## RuAl film grown by thermal ALD from sequential Ru3(CO)12 and AlH(CH3)2 exposures, in that order, on Al-terminated RuAl(100), doses: 10 Pa for 2 s then 100 Pa for 10 s, with 5 s purges
a mean-field microkinetic model on optB88-vdW//rev-vdW-DF2 (worse than guessing on published processes) results
remark: this model missed its lab check; growth from the precursor alone may be false; the model has no sink for the precursor's carbon, so any that stays limits growth; some by-products' volatility is assumed; no growth of RuAl, with solid C favoured; that may be false, as this functional puts deposition too far uphill
net number of Al atoms deposited per unit area per cycle at 100 °C: 0.00 atoms/nm²
net number of Ru atoms deposited per unit area per cycle at 100 °C: 0.00 atoms/nm²

## thermal ALD of TiAl on Al-terminated γ-TiAl(110) from TiCl4, then Al(CH3CH(CH2)CH3)3, doses: 10 Pa for 2 s then 100 Pa for 10 s, with 5 s purges
a mean-field microkinetic model on optB88-vdW//rev-vdW-DF2 (worse than guessing on published processes) results
remark: this model missed its lab check; saturation is unsure, as dense layers rebuild the surface; self-limited growth, off the film's composition, with solid TiC favoured; the amount may depend on the film's assumed reach; the outcome rests on a by-product's vapour pressure, which is very unsure
net number of Al atoms deposited per unit area per cycle at 300 °C: 14 atoms/nm²
net number of Ti atoms deposited per unit area per cycle at 300 °C: 4.6 atoms/nm²

## thermal ALD of CoAl on Al/Co-terminated CoAl(110) from Co(iPr-amd)2, then AlH(CH3)2, doses: 10 Pa for 2 s then 100 Pa for 10 s, with 5 s purges, iPr-amd: N,N'-diisopropylacetamidinate
a mean-field microkinetic model on rev-vdW-DF2 (worse than guessing on published processes) results
remark: this model missed its lab check; the precursor already loosens a ligand as it lands; the model has no sink for the precursor's carbon, so any that stays limits growth; the cycles deposit an excess of the co-reactant's metal, with solid C favoured; the co-reactant alone keeps depositing its own metal
net number of Al atoms deposited per unit area per cycle at 200 °C: 2.7 atoms/nm²
net number of Co atoms deposited per unit area per cycle at 200 °C: 0.00 atoms/nm²

## thermal ALD of IrAl on Al/Ir-terminated IrAl(110) from IrF6, then AlH(CH3)2, doses: 10 Pa for 2 s then 100 Pa for 10 s, with 5 s purges
a mean-field microkinetic model on RPBE//rev-vdW-DF2 (worse than guessing on published processes) results
remark: this model missed its lab check; some by-products' volatility is assumed; saturation is unsure, as dense layers rebuild the surface; growth, off the film's composition, with solid C favoured; the co-reactant alone keeps depositing its own metal
net number of Al atoms deposited per unit area per cycle at 400 °C: 0.16 atoms/nm²
net number of Ir atoms deposited per unit area per cycle at 400 °C: 3.3 atoms/nm²